Simulation summary

Compound, Symmetry, Functional, Bulk modulus [GPa]
scandium manganese lead silicide (Sc2Mn2PbSi), Imma, MACE-MPA-0 (machine-learned potential), 77